Calculated properties

When monoclinic AlNbO4 (C2/m) is calculated with r²SCAN+rVV10, the minimum splitting between the top two valence bands near the VBM is 0.10 eV, the smallest principal effective mass of holes is 3.07 m₀, the mh* along the heaviest direction is 6.11 m₀, the energy separation between the VBM and the opposite-spin valence band edge is 0.00 eV and the splitting between the top two valence bands at the VBM is 0.33 eV.

We ran r²SCAN+rVV10 on ZnTiNb2O8 (P2) and found that its minimum splitting between the top two valence bands near the VBM is 0.20 eV, its smallest principal effective mass of holes is 2.47 m₀, its mh* along the heaviest direction is 10.6 m₀ and its splitting between the top two valence bands at the VBM is 0.45 eV.